Relaxed structures from a DFT study of Au on Ge's site in Ge4Se3S (P-1)

They can include metastable forms and reference structures, such as a clean host or a free molecule. Learned potentials proposed many of the starting structures, and made any amorphous part.

A periodic cell (AuGe31S8Se24, charge -1), relaxed in r2SCAN+rVV10:
64
Lattice="-11.7588 0.0165 -0.0215 3.5389 -2.9523 -10.8487 -3.7098 -11.5476 0.0072" pbc="T T T"
Ge -11.834 -13.328 -9.568
Ge -6.978 -7.626 -9.568
Ge -5.869 -13.406 -9.508
Ge -1.086 -7.616 -9.505
Ge -9.385 -10.544 -9.439
Ge -3.473 -10.514 -9.444
Ge -4.511 -4.786 -9.441
Ge 1.355 -4.708 -9.441
Se -8.395 -13.793 -9.256
Se -7.043 -5.093 -9.282
Se -5.995 -10.87 -9.235
Se -9.476 -8.009 -9.236
Se -3.596 -7.972 -9.228
Se -1.158 -5.081 -9.209
Se -2.516 -13.753 -9.064
Se -0.129 -10.857 -9.052
S -8.86 -10.905 -7.083
Se -6.55 -7.96 -7.055
S -9.934 -5.142 -7.086
S -4.074 -5.101 -7.068
Se -7.554 -2.256 -7.061
S -3.118 -10.784 -7.043
Se -0.693 -7.911 -6.982
Se -1.809 -2.162 -6.994
Ge -8.724 -13.313 -6.741
Ge -6.478 -10.502 -6.738
Ge -9.913 -7.548 -6.715
Ge -4.036 -7.515 -6.726
Ge -7.559 -4.807 -6.743
Ge -1.689 -4.691 -6.7
Ge -2.988 -13.164 -6.477
Ge -0.773 -10.467 -6.533
Au -12.485 -12.667 -5.037
Ge -10.106 -9.796 -4.165
Ge -11.183 -4.006 -4.243
Ge -7.018 -12.562 -4.081
Ge -4.468 -9.606 -4.099
Ge -7.971 -6.835 -4.068
Ge -2.095 -6.814 -4.116
Ge -5.524 -3.854 -4.099
Se -9.946 -12.267 -3.862
Se -4.438 -12.137 -3.905
S -8.858 -3.862 -3.902
S -7.774 -9.296 -3.758
S -2.064 -9.203 -3.843
Se -11.335 -6.52 -3.849
Se -5.452 -6.408 -3.826
S -3.142 -3.454 -3.799
Se -9.386 -0.692 -2.463
Se -11.835 -3.518 -1.778
Se -10.767 -9.394 -1.704
Ge -13.267 -9.873 -1.615
Se -4.878 -9.263 -1.578
Se -8.385 -6.495 -1.562
Se -2.512 -6.357 -1.629
Ge -8.559 -3.896 -1.565
Se -6.003 -3.544 -1.623
Ge 0.015 -1.007 -1.558
Se -3.504 -0.637 -1.552
Ge -2.6 -3.801 -1.463
Ge -7.398 -9.64 -1.388
Ge -6.063 -0.998 -1.377
Ge -10.891 -6.88 -1.344
Ge -5.009 -6.726 -1.33

A periodic cell (AuGe31S8Se24, charge -2, atomic moments summing to 0.6 μB), relaxed in r2SCAN+rVV10:
64
Lattice="-11.7588 0.0165 -0.0215 3.5389 -2.9523 -10.8487 -3.7098 -11.5476 0.0072" pbc="T T T"
Ge -11.789 -13.384 -9.576
Ge -5.778 -13.487 -9.484
Ge -6.985 -7.751 -9.546
Ge -4.53 -4.828 -9.521
Ge -9.385 -10.611 -9.373
Ge -3.382 -10.574 -9.358
Ge -1.061 -7.613 -9.436
Ge 1.348 -4.695 -9.394
Se -8.319 -13.835 -9.302
Se -7.049 -5.226 -9.282
Se -5.909 -10.935 -9.245
Se -9.481 -8.072 -9.188
Se -3.571 -8.02 -9.219
Se -1.179 -5.063 -9.197
Se -2.455 -13.758 -8.965
Se -0.083 -10.961 -8.894
Se -7.411 -2.393 -7.173
S -8.766 -11.018 -7.055
S -4.109 -5.152 -7.107
S -9.925 -5.146 -7.06
Se -6.517 -8.044 -7.043
Se -0.68 -7.848 -6.951
Se -1.85 -2.183 -6.977
S -3.106 -10.801 -6.937
Ge -6.401 -10.596 -6.752
Ge -7.505 -4.867 -6.787
Ge -4.885 -1.907 -6.805
Ge -4.015 -7.556 -6.732
Ge -9.941 -7.538 -6.683
Ge -1.733 -4.717 -6.707
Ge -2.902 -13.14 -6.32
Ge -12.539 -10.574 -6.305
Au -12.508 -12.787 -4.985
Ge -11.252 -3.978 -4.165
Ge -6.892 -12.62 -4.082
Ge -10.186 -9.785 -4.133
Ge -4.388 -9.704 -4.089
Ge -7.954 -6.892 -4.103
Ge -2.065 -6.919 -4.133
Ge -5.493 -3.883 -4.086
Se -10.07 -12.262 -3.874
S -8.926 -3.683 -3.891
Se -4.336 -12.23 -3.79
S -7.828 -9.315 -3.76
S -2.009 -9.308 -3.766
Se -11.306 -6.518 -3.825
Se -5.439 -6.448 -3.809
S -3.107 -3.498 -3.763
Se -9.445 -0.66 -1.758
Se -10.747 -9.389 -1.653
Se -11.841 -3.564 -1.678
Se -4.879 -9.3 -1.584
Se -8.375 -6.445 -1.606
Se -2.499 -6.412 -1.611
Se -6.021 -3.541 -1.621
Se -3.557 -0.637 -1.58
Ge -8.571 -3.856 -1.549
Ge -13.267 -9.785 -1.353
Ge -7.4 -9.655 -1.382
Ge -2.602 -3.875 -1.408
Ge -6.113 -0.991 -1.394
Ge -10.861 -6.866 -1.319
Ge -4.991 -6.772 -1.314
Ge -0.075 -1.041 -1.264

A periodic cell (AuGe31S8Se24, charge +1), relaxed in HSE06:
64
Lattice="-11.7588 0.0165 -0.0215 3.5389 -2.9523 -10.8487 -3.7098 -11.5476 0.0072" pbc="T T T"
Ge -11.805 -13.389 -9.468
Ge -5.952 -13.411 -9.502
Ge -9.346 -10.552 -9.463
Ge -1.119 -7.653 -9.524
Ge -6.997 -7.61 -9.521
Ge -3.478 -10.558 -9.436
Ge -4.543 -4.784 -9.405
Ge 1.339 -4.794 -9.446
Se -9.489 -8.017 -9.26
Se -8.448 -13.803 -9.204
Se -2.525 -13.796 -9.226
Se -6.005 -10.888 -9.212
Se -0.117 -10.885 -9.211
Se -3.617 -8.022 -9.224
Se -7.057 -5.087 -9.186
Se -1.183 -5.121 -9.245
S -8.908 -10.887 -7.104
S -3.032 -10.927 -7.077
S -9.999 -5.133 -7.101
S -4.087 -5.148 -7.056
Se -6.58 -7.965 -7.028
Se -0.703 -7.975 -7.021
Se -1.804 -2.208 -7.014
Se -7.674 -2.186 -6.888
Ge -9.943 -7.543 -6.759
Ge -1.705 -4.755 -6.755
Ge -8.832 -13.287 -6.7
Ge -3 -13.34 -6.746
Ge -6.532 -10.503 -6.737
Ge -0.652 -10.512 -6.736
Ge -4.052 -7.557 -6.731
Ge -7.636 -4.76 -6.683
Ge -4.384 -9.706 -4.126
Ge -10.18 -9.624 -4.139
Ge -7.908 -6.893 -4.091
Ge -2.078 -6.9 -4.129
Ge 0.365 -4.013 -4.144
Ge -5.399 -3.948 -4.138
Au -8.34 -1.649 -4.097
Ge -3.084 -1.139 -4.067
Se -4.274 -12.262 -3.898
Se -9.871 -12.095 -3.887
S -9.044 -3.884 -3.869
S -7.826 -9.291 -3.758
S -2.006 -9.301 -3.818
Se -11.331 -6.508 -3.841
Se -5.396 -6.486 -3.822
S -3.028 -3.547 -3.773
Se -9.381 -0.678 -1.939
Se -11.845 -3.552 -1.653
Se -5.985 -3.561 -1.676
Se -4.859 -9.352 -1.627
Se -10.803 -9.346 -1.636
Se -8.362 -6.496 -1.585
Se -2.484 -6.458 -1.631
Se -3.426 -0.691 -1.569
Ge -13.277 -9.752 -1.545
Ge -8.527 -3.972 -1.482
Ge -0.071 -1.055 -1.467
Ge -7.361 -9.693 -1.388
Ge -2.609 -3.907 -1.394
Ge -5.956 -1.039 -1.363
Ge -10.878 -6.824 -1.332
Ge -4.977 -6.82 -1.316

A periodic cell (AuGe31S8Se24, net moment 1 μB), relaxed in HSE06:
64
Lattice="-11.7588 0.0165 -0.0215 3.5389 -2.9523 -10.8487 -3.7098 -11.5476 0.0072" pbc="T T T"
Ge -11.765 -13.412 -9.515
Ge -5.919 -13.413 -9.518
Ge -9.336 -10.543 -9.468
Ge -6.993 -7.619 -9.535
Ge -1.109 -7.649 -9.532
Ge 1.34 -4.788 -9.464
Ge -3.457 -10.559 -9.441
Ge -4.551 -4.77 -9.448
Se -8.417 -13.787 -9.219
Se -2.505 -13.802 -9.236
Se -5.98 -10.891 -9.216
Se -0.093 -10.894 -9.219
Se -9.484 -8.011 -9.245
Se -3.603 -8.024 -9.233
Se -7.065 -5.096 -9.208
Se -1.181 -5.121 -9.248
S -8.889 -10.893 -7.106
S -3.008 -10.93 -7.083
S -9.997 -5.122 -7.116
S -4.087 -5.143 -7.083
Se -6.563 -7.966 -7.038
Se -0.692 -7.979 -7.031
Se -7.658 -2.18 -7.001
Se -1.771 -2.213 -7.024
Ge -1.706 -4.757 -6.759
Ge -2.96 -13.352 -6.746
Ge -8.835 -13.296 -6.722
Ge -6.516 -10.504 -6.742
Ge -0.623 -10.521 -6.742
Ge -9.937 -7.525 -6.748
Ge -4.041 -7.547 -6.738
Ge -7.627 -4.728 -6.716
Ge -4.359 -9.736 -4.131
Ge -10.205 -9.629 -4.119
Ge -7.917 -6.898 -4.101
Ge -2.082 -6.936 -4.124
Ge 0.341 -4.006 -4.119
Ge -5.419 -3.937 -4.144
Ge -3.054 -1.147 -4.126
Se -9.907 -12.095 -3.892
S -9.068 -3.889 -3.865
Au -8.374 -1.654 -3.905
Se -4.245 -12.272 -3.85
S -7.836 -9.29 -3.771
S -2 -9.327 -3.774
Se -11.347 -6.512 -3.832
Se -5.403 -6.477 -3.838
S -3.04 -3.559 -3.786
Se -5.996 -3.566 -1.686
Se -9.459 -0.63 -1.714
Se -10.8 -9.351 -1.624
Se -4.874 -9.344 -1.647
Se -8.36 -6.51 -1.595
Se -2.502 -6.443 -1.636
Se -11.866 -3.549 -1.638
Se -3.449 -0.696 -1.622
Ge -13.305 -9.703 -1.451
Ge -8.54 -3.987 -1.495
Ge -7.371 -9.702 -1.409
Ge -2.629 -3.899 -1.412
Ge -5.963 -1.029 -1.392
Ge -0.146 -1.038 -1.371
Ge -10.876 -6.836 -1.328
Ge -4.99 -6.815 -1.335

A periodic cell (AuGe31S8Se24, charge -1), relaxed in HSE06:
64
Lattice="-11.7588 0.0165 -0.0215 3.5389 -2.9523 -10.8487 -3.7098 -11.5476 0.0072" pbc="T T T"
Ge -6.972 -7.612 -9.555
Ge -11.726 -13.434 -9.515
Ge -5.889 -13.424 -9.523
Ge -9.304 -10.544 -9.458
Ge -1.076 -7.649 -9.535
Ge 1.352 -4.795 -9.452
Ge -4.578 -4.728 -9.483
Ge -3.419 -10.563 -9.441
Se -8.381 -13.756 -9.177
Se -2.473 -13.811 -9.217
Se -5.941 -10.9 -9.222
Se -0.059 -10.91 -9.211
Se -9.456 -8.008 -9.239
Se -3.566 -8.03 -9.239
Se -7.082 -5.102 -9.188
Se -1.172 -5.128 -9.243
S -8.848 -10.885 -7.087
S -2.974 -10.934 -7.082
Se -6.528 -7.974 -7.053
S -9.98 -5.133 -7.097
S -4.067 -5.145 -7.111
Se -0.664 -7.984 -7.031
Se -7.637 -2.175 -7.032
Se -1.736 -2.212 -7.027
Ge -12.347 -10.507 -6.756
Ge -1.691 -4.757 -6.756
Ge -2.927 -13.361 -6.725
Ge -8.829 -13.29 -6.672
Ge -6.474 -10.505 -6.742
Ge -9.908 -7.532 -6.737
Ge -4.015 -7.538 -6.747
Ge -7.605 -4.71 -6.691
Ge -11.289 -3.992 -4.167
Ge -5.421 -3.936 -4.158
Ge -3.067 -1.124 -4.162
Ge -10.202 -9.745 -4.146
Ge -4.349 -9.737 -4.122
Ge -7.9 -6.935 -4.134
Ge -2.037 -6.944 -4.14
Se -10.012 -12.224 -3.988
S -8.932 -3.849 -3.959
Se -11.295 -6.532 -3.851
Se -5.379 -6.485 -3.872
Se -4.25 -12.26 -3.809
S -7.817 -9.333 -3.808
S -1.987 -9.334 -3.76
S -3.045 -3.541 -3.825
Au -8.662 -1.511 -3.428
Se -10.778 -9.393 -1.655
Se -2.479 -6.411 -1.656
Se -5.972 -3.586 -1.703
Se -11.828 -3.536 -1.674
Se -3.514 -0.697 -1.656
Se -4.877 -9.332 -1.646
Se -8.306 -6.537 -1.632
Ge -8.515 -3.988 -1.599
Ge -7.394 -9.704 -1.45
Ge -2.586 -3.881 -1.466
Ge -6.027 -1.031 -1.508
Ge -13.332 -9.553 -1.399
Ge -10.812 -6.879 -1.358
Ge -4.968 -6.797 -1.372
Se -9.606 -0.493 -1.375
Ge -0.289 -1.017 -1.298

A periodic cell (AuGe31S8Se24, charge -2, net moment 1 μB), relaxed in HSE06:
64
Lattice="-11.7588 0.0165 -0.0215 3.5389 -2.9523 -10.8487 -3.7098 -11.5476 0.0072" pbc="T T T"
Ge -11.768 -13.393 -9.564
Ge -5.78 -13.505 -9.467
Ge -6.965 -7.757 -9.536
Ge -4.511 -4.844 -9.508
Ge -9.391 -10.621 -9.373
Ge -3.383 -10.589 -9.363
Ge -1.042 -7.63 -9.422
Ge 1.361 -4.707 -9.392
Se -8.308 -13.857 -9.286
Se -7.029 -5.235 -9.277
Se -5.905 -10.956 -9.238
Se -9.464 -8.081 -9.186
Se -3.549 -8.04 -9.214
Se -1.165 -5.079 -9.206
Se -2.435 -13.767 -8.971
Se -0.085 -10.978 -8.877
Se -7.408 -2.408 -7.17
S -8.763 -11.037 -7.064
S -9.898 -5.163 -7.076
S -4.09 -5.18 -7.112
Se -6.512 -8.061 -7.039
Se -1.836 -2.215 -6.967
S -3.129 -10.815 -6.95
Se -0.684 -7.874 -6.939
Ge -6.407 -10.612 -6.754
Ge -7.487 -4.885 -6.789
Ge -4.906 -1.918 -6.795
Ge -4.01 -7.574 -6.737
Ge -9.941 -7.548 -6.694
Ge -1.713 -4.75 -6.72
Ge -2.917 -13.146 -6.352
Ge -0.824 -10.598 -6.266
Au -12.538 -12.8 -4.911
Ge -6.891 -12.652 -4.088
Ge -10.15 -9.829 -4.106
Ge -4.381 -9.729 -4.096
Ge -7.934 -6.919 -4.09
Ge -2.045 -6.941 -4.133
Ge -11.226 -4.013 -4.144
Ge -5.48 -3.924 -4.084
Se -10.05 -12.301 -3.876
S -8.908 -3.728 -3.88
Se -4.345 -12.254 -3.793
S -2.003 -9.328 -3.777
Se -11.29 -6.55 -3.827
Se -5.418 -6.482 -3.808
S -3.104 -3.525 -3.757
S -7.802 -9.331 -3.745
Se -9.439 -0.688 -1.772
Se -11.83 -3.585 -1.677
Se -10.738 -9.422 -1.645
Se -4.862 -9.344 -1.597
Se -8.361 -6.488 -1.598
Se -2.489 -6.441 -1.623
Se -6.013 -3.576 -1.625
Se -3.539 -0.681 -1.585
Ge -8.558 -3.909 -1.549
Ge -13.259 -9.812 -1.378
Ge -7.381 -9.702 -1.38
Ge -2.592 -3.902 -1.416
Ge -6.087 -1.025 -1.405
Ge -10.848 -6.901 -1.33
Ge -4.972 -6.815 -1.323
Ge -0.075 -1.059 -1.288

A periodic cell (AuGe31S8Se24, charge -3), relaxed in HSE06:
64
Lattice="-11.7588 0.0165 -0.0215 3.5389 -2.9523 -10.8487 -3.7098 -11.5476 0.0072" pbc="T T T"
Ge -11.814 -13.338 -9.698
Ge -6.978 -7.721 -9.561
Ge -4.556 -4.813 -9.569
Ge -5.81 -13.48 -9.491
Ge -9.394 -10.581 -9.501
Ge 1.32 -4.62 -9.501
Se -8.372 -13.826 -9.359
Ge -1.019 -7.552 -9.441
Se -5.827 -10.925 -9.259
Se -9.465 -8.043 -9.255
Se -7.065 -5.196 -9.315
Se -1.205 -4.992 -9.293
Se -2.488 -13.707 -9.201
Se -0.072 -10.908 -9.184
Ge -3.267 -10.643 -9.216
Se -3.502 -8.068 -9.248
Se -7.548 -2.245 -7.258
S -8.788 -10.997 -7.154
S -4.127 -5.177 -7.179
S -9.934 -5.05 -7.157
Se -6.49 -8.039 -7.077
Se -0.653 -7.744 -7.002
Se -1.985 -2.186 -7.039
Ge -5.014 -1.862 -6.858
S -3.129 -10.776 -6.799
Ge -6.433 -10.606 -6.814
Ge -3.993 -7.557 -6.807
Ge -9.961 -7.436 -6.763
Ge -7.561 -4.706 -6.842
Ge -1.763 -4.681 -6.807
Ge -2.973 -13.049 -5.985
Ge -12.698 -10.549 -5.797
Au -12.7 -12.721 -4.521
Ge -1.993 -6.945 -4.286
Ge -6.945 -12.668 -4.16
Ge -4.409 -9.715 -4.214
Ge -11.198 -4.02 -4.16
Ge -10.112 -9.807 -4.088
Ge -7.899 -6.929 -4.115
Ge -5.495 -3.945 -4.123
Se -10.032 -12.285 -3.86
Se -11.252 -6.551 -3.872
S -8.883 -3.731 -3.866
Se -4.378 -12.245 -3.821
S -2 -9.342 -3.824
Se -5.401 -6.479 -3.793
S -3.122 -3.527 -3.807
S -7.768 -9.335 -3.735
Se -4.793 -9.375 -1.692
Se -2.433 -6.457 -1.736
Se -11.826 -3.59 -1.696
Se -6.004 -3.573 -1.657
Se -9.418 -0.702 -1.668
Se -10.715 -9.401 -1.621
Se -8.339 -6.493 -1.622
Se -3.496 -0.694 -1.638
Ge -8.531 -3.941 -1.534
Ge -2.589 -3.932 -1.456
Ge -6.035 -1.026 -1.401
Ge -7.3 -9.73 -1.337
Ge -10.833 -6.88 -1.349
Ge -4.876 -6.866 -1.274
Ge -13.213 -9.846 -1.22
Ge -0.061 -1.074 -1.238

A periodic cell (AuGe31S8Se24, charge +1), relaxed in DD-RSH-CAM:
64
Lattice="-11.7588 0.0165 -0.0215 3.5389 -2.9523 -10.8487 -3.7098 -11.5476 0.0072" pbc="T T T"
Ge -11.796 -13.397 -9.512
Ge -5.951 -13.416 -9.509
Ge -9.343 -10.555 -9.467
Ge -1.121 -7.653 -9.535
Ge -6.998 -7.614 -9.53
Ge 1.342 -4.796 -9.451
Ge -3.475 -10.564 -9.437
Ge -4.539 -4.787 -9.408
Se -9.493 -8.017 -9.263
Se -8.447 -13.803 -9.212
Se -2.526 -13.796 -9.235
Se -6.007 -10.89 -9.211
Se -0.116 -10.884 -9.221
Se -3.621 -8.022 -9.225
Se -7.056 -5.092 -9.195
Se -1.186 -5.118 -9.248
S -8.911 -10.887 -7.1
S -3.033 -10.929 -7.068
S -9.999 -5.13 -7.097
Se -6.585 -7.962 -7.025
Se -0.707 -7.976 -7.021
S -4.089 -5.147 -7.048
Se -1.808 -2.207 -7.008
Se -7.68 -2.179 -6.938
Ge -8.84 -13.29 -6.695
Ge -2.998 -13.345 -6.743
Ge -6.534 -10.504 -6.726
Ge -0.648 -10.517 -6.734
Ge -4.052 -7.556 -6.719
Ge -9.943 -7.54 -6.747
Ge -1.704 -4.757 -6.746
Ge -7.634 -4.748 -6.679
Ge 0.383 -4.013 -4.151
Ge -4.383 -9.707 -4.134
Ge -10.174 -9.641 -4.144
Ge -7.909 -6.893 -4.096
Ge -2.08 -6.904 -4.139
Ge -5.402 -3.943 -4.145
Au -8.36 -1.629 -4.096
Ge -3.084 -1.134 -4.071
Se -4.267 -12.263 -3.893
Se -9.852 -12.111 -3.885
S -9.028 -3.901 -3.871
S -7.819 -9.291 -3.763
S -2.006 -9.302 -3.816
Se -11.33 -6.516 -3.845
Se -5.392 -6.486 -3.823
S -3.028 -3.544 -3.78
Se -9.412 -0.648 -1.899
Se -5.985 -3.563 -1.67
Se -11.839 -3.55 -1.652
Se -10.803 -9.353 -1.631
Se -4.857 -9.35 -1.625
Se -8.355 -6.503 -1.576
Se -2.48 -6.454 -1.632
Se -3.422 -0.695 -1.561
Ge -13.289 -9.73 -1.522
Ge -8.531 -3.972 -1.486
Ge -7.363 -9.693 -1.386
Ge -2.607 -3.9 -1.394
Ge -5.958 -1.037 -1.361
Ge -0.09 -1.044 -1.441
Ge -10.874 -6.829 -1.328
Ge -4.975 -6.817 -1.305

A periodic cell (AuGe31S8Se24, net moment 1 μB), relaxed in DD-RSH-CAM:
64
Lattice="-11.7588 0.0165 -0.0215 3.5389 -2.9523 -10.8487 -3.7098 -11.5476 0.0072" pbc="T T T"
Ge -11.764 -13.415 -9.538
Ge -5.92 -13.416 -9.528
Ge -9.332 -10.546 -9.473
Ge -6.995 -7.622 -9.545
Ge -1.111 -7.648 -9.544
Ge -4.548 -4.772 -9.452
Ge 1.343 -4.79 -9.469
Ge -3.453 -10.562 -9.444
Se -1.182 -5.117 -9.25
Se -8.419 -13.787 -9.219
Se -2.508 -13.802 -9.24
Se -5.981 -10.891 -9.215
Se -0.093 -10.892 -9.223
Se -9.488 -8.012 -9.246
Se -3.608 -8.024 -9.233
Se -7.065 -5.098 -9.209
S -8.891 -10.892 -7.104
S -3.01 -10.931 -7.077
S -9.998 -5.12 -7.112
S -4.089 -5.143 -7.077
Se -6.567 -7.963 -7.036
Se -0.696 -7.978 -7.031
Se -7.659 -2.176 -7.02
Se -1.774 -2.21 -7.021
Ge -2.959 -13.354 -6.738
Ge -8.836 -13.297 -6.711
Ge -6.518 -10.505 -6.732
Ge -0.622 -10.522 -6.736
Ge -9.937 -7.524 -6.736
Ge -4.041 -7.546 -6.727
Ge -1.706 -4.757 -6.749
Ge -7.628 -4.723 -6.707
Ge -5.418 -3.935 -4.151
Ge -4.358 -9.737 -4.139
Ge -10.201 -9.642 -4.126
Ge -7.918 -6.898 -4.109
Ge -2.083 -6.939 -4.135
Ge 0.354 -4.007 -4.127
Ge -3.054 -1.145 -4.134
Se -9.892 -12.106 -3.894
S -9.057 -3.903 -3.872
Au -8.397 -1.634 -3.925
Se -4.239 -12.274 -3.847
S -7.833 -9.29 -3.775
S -1.999 -9.329 -3.774
Se -11.345 -6.519 -3.833
Se -5.4 -6.478 -3.839
S -3.038 -3.558 -3.792
Se -5.997 -3.566 -1.684
Se -9.472 -0.615 -1.686
Se -10.8 -9.356 -1.62
Se -4.872 -9.343 -1.646
Se -8.355 -6.514 -1.589
Se -2.498 -6.441 -1.638
Se -11.862 -3.548 -1.637
Se -3.444 -0.699 -1.617
Ge -8.544 -3.985 -1.499
Ge -13.311 -9.693 -1.438
Ge -7.374 -9.702 -1.406
Ge -2.629 -3.894 -1.41
Ge -5.964 -1.027 -1.389
Ge -0.154 -1.031 -1.353
Ge -10.874 -6.839 -1.32
Ge -4.988 -6.812 -1.324

A periodic cell (AuGe31S8Se24, charge -1), relaxed in DD-RSH-CAM:
64
Lattice="-11.7588 0.0165 -0.0215 3.5389 -2.9523 -10.8487 -3.7098 -11.5476 0.0072" pbc="T T T"
Ge -6.974 -7.613 -9.567
Ge -11.728 -13.436 -9.521
Ge -5.891 -13.424 -9.533
Ge -9.301 -10.548 -9.462
Ge -1.078 -7.649 -9.545
Ge 1.355 -4.797 -9.456
Ge -4.577 -4.728 -9.487
Ge -3.416 -10.565 -9.444
Se -8.385 -13.754 -9.172
Se -2.477 -13.81 -9.215
Se -5.943 -10.898 -9.224
Se -0.062 -10.907 -9.211
Se -9.46 -8.01 -9.24
Se -3.57 -8.03 -9.238
Se -7.084 -5.102 -9.184
Se -1.174 -5.126 -9.245
S -8.848 -10.882 -7.083
S -2.974 -10.934 -7.078
Se -6.531 -7.97 -7.054
S -9.982 -5.132 -7.092
S -4.067 -5.143 -7.106
Se -0.668 -7.982 -7.03
Se -7.642 -2.171 -7.028
Se -1.738 -2.209 -7.026
Ge -2.928 -13.362 -6.713
Ge -8.829 -13.287 -6.658
Ge -12.346 -10.506 -6.747
Ge -6.474 -10.505 -6.733
Ge -9.908 -7.53 -6.725
Ge -4.014 -7.536 -6.735
Ge -1.691 -4.757 -6.747
Ge -7.606 -4.708 -6.678
Ge -10.2 -9.745 -4.156
Ge -2.038 -6.95 -4.152
Ge -11.287 -3.997 -4.178
Ge -5.419 -3.936 -4.168
Ge -3.064 -1.127 -4.174
Ge -4.349 -9.738 -4.133
Ge -7.9 -6.935 -4.147
Se -10.004 -12.226 -3.987
S -8.931 -3.859 -3.963
Se -11.293 -6.538 -3.85
Se -5.375 -6.487 -3.872
Se -4.24 -12.263 -3.808
S -7.815 -9.332 -3.812
S -1.985 -9.34 -3.765
S -3.042 -3.544 -3.83
Au -8.691 -1.487 -3.467
Se -10.777 -9.396 -1.653
Se -2.475 -6.411 -1.658
Se -5.972 -3.587 -1.704
Se -11.826 -3.539 -1.673
Se -3.509 -0.698 -1.657
Se -4.875 -9.334 -1.646
Se -8.302 -6.538 -1.631
Ge -8.517 -3.99 -1.598
Ge -2.588 -3.878 -1.462
Ge -6.024 -1.029 -1.499
Ge -7.396 -9.701 -1.446
Ge -13.335 -9.551 -1.395
Ge -4.967 -6.796 -1.361
Se -9.598 -0.493 -1.366
Ge -10.811 -6.879 -1.346
Ge -0.283 -1.016 -1.286

A periodic cell (AuGe31S8Se24, charge -2, net moment 1 μB), relaxed in DD-RSH-CAM:
64
Lattice="-11.7588 0.0165 -0.0215 3.5389 -2.9523 -10.8487 -3.7098 -11.5476 0.0072" pbc="T T T"
Ge -11.771 -13.393 -9.576
Ge -5.781 -13.506 -9.481
Ge -6.965 -7.76 -9.55
Ge -4.511 -4.846 -9.513
Ge -9.388 -10.621 -9.377
Ge -3.385 -10.588 -9.374
Ge -1.047 -7.63 -9.439
Ge 1.362 -4.711 -9.398
Se -8.311 -13.855 -9.286
Se -7.034 -5.237 -9.278
Se -5.91 -10.956 -9.242
Se -9.467 -8.079 -9.186
Se -3.555 -8.036 -9.216
Se -1.168 -5.077 -9.208
Se -2.443 -13.766 -8.98
Se -0.088 -10.971 -8.885
Se -7.411 -2.402 -7.173
S -8.764 -11.036 -7.061
S -9.896 -5.163 -7.073
S -4.088 -5.178 -7.107
S -3.135 -10.811 -6.953
Se -6.517 -8.058 -7.04
Se -1.839 -2.209 -6.968
Se -0.691 -7.874 -6.942
Ge -7.484 -4.881 -6.781
Ge -4.906 -1.918 -6.785
Ge -6.408 -10.613 -6.746
Ge -4.013 -7.573 -6.726
Ge -9.94 -7.547 -6.681
Ge -1.711 -4.751 -6.709
Ge -2.94 -13.146 -6.355
Ge -0.83 -10.57 -6.272
Au -12.549 -12.785 -4.898
Ge -11.216 -4.017 -4.151
Ge -6.896 -12.652 -4.097
Ge -10.145 -9.837 -4.111
Ge -4.383 -9.73 -4.106
Ge -7.935 -6.915 -4.1
Ge -2.047 -6.943 -4.145
Ge -5.482 -3.924 -4.092
Se -10.037 -12.311 -3.867
S -8.9 -3.742 -3.876
Se -4.341 -12.259 -3.792
S -2.002 -9.332 -3.784
Se -11.288 -6.557 -3.827
Se -5.415 -6.484 -3.808
S -3.106 -3.526 -3.76
S -7.799 -9.327 -3.749
Se -9.43 -0.691 -1.756
Se -11.828 -3.588 -1.676
Se -10.737 -9.422 -1.643
Se -4.859 -9.346 -1.596
Se -8.354 -6.498 -1.592
Se -2.485 -6.442 -1.623
Se -6.008 -3.576 -1.622
Se -3.523 -0.685 -1.58
Ge -8.556 -3.916 -1.543
Ge -13.26 -9.808 -1.371
Ge -7.382 -9.704 -1.376
Ge -2.595 -3.901 -1.412
Ge -6.075 -1.024 -1.392
Ge -10.845 -6.9 -1.318
Ge -4.971 -6.814 -1.314
Ge -0.071 -1.062 -1.274

A periodic cell (AuGe31S8Se24, charge -3), relaxed in DD-RSH-CAM:
64
Lattice="-11.7588 0.0165 -0.0215 3.5389 -2.9523 -10.8487 -3.7098 -11.5476 0.0072" pbc="T T T"
Ge -11.816 -13.336 -9.705
Ge -6.98 -7.722 -9.573
Ge -4.553 -4.816 -9.574
Ge -5.809 -13.481 -9.503
Ge -9.391 -10.582 -9.503
Ge -1.023 -7.555 -9.454
Ge 1.322 -4.624 -9.506
Se -8.371 -13.825 -9.354
Se -5.829 -10.924 -9.263
Se -3.508 -8.066 -9.25
Se -9.47 -8.043 -9.254
Se -7.065 -5.195 -9.313
Se -1.207 -4.992 -9.295
Se -2.493 -13.705 -9.202
Se -0.077 -10.902 -9.184
Ge -3.267 -10.644 -9.228
Se -7.549 -2.239 -7.256
S -4.125 -5.177 -7.173
S -9.936 -5.05 -7.152
S -8.788 -10.995 -7.149
Se -6.493 -8.036 -7.078
Se -0.659 -7.747 -7.004
Se -1.983 -2.182 -7.038
S -3.135 -10.772 -6.805
Ge -6.432 -10.605 -6.807
Ge -3.994 -7.557 -6.797
Ge -7.562 -4.705 -6.831
Ge -1.761 -4.686 -6.797
Ge -5.01 -1.86 -6.844
Ge -9.96 -7.436 -6.75
Ge -2.997 -13.048 -5.993
Ge -12.704 -10.524 -5.808
Au -12.699 -12.716 -4.529
Ge -1.997 -6.945 -4.298
Ge -6.951 -12.667 -4.167
Ge -4.412 -9.714 -4.224
Ge -11.19 -4.024 -4.169
Ge -10.107 -9.81 -4.094
Ge -7.902 -6.927 -4.123
Ge -5.496 -3.946 -4.13
Se -10.016 -12.29 -3.856
Se -11.253 -6.557 -3.874
S -8.874 -3.746 -3.867
Se -4.377 -12.248 -3.819
S -2.002 -9.342 -3.829
Se -5.4 -6.483 -3.793
S -3.123 -3.527 -3.811
S -7.763 -9.333 -3.74
Se -4.791 -9.375 -1.694
Se -2.428 -6.458 -1.737
Se -11.826 -3.594 -1.697
Se -6.003 -3.574 -1.654
Se -9.411 -0.704 -1.658
Se -10.716 -9.401 -1.621
Se -8.332 -6.5 -1.617
Se -3.485 -0.697 -1.633
Ge -8.533 -3.946 -1.531
Ge -2.593 -3.93 -1.452
Ge -6.028 -1.025 -1.389
Ge -7.302 -9.73 -1.332
Ge -10.83 -6.879 -1.34
Ge -4.873 -6.865 -1.262
Ge -13.216 -9.844 -1.206
Ge -0.057 -1.076 -1.222
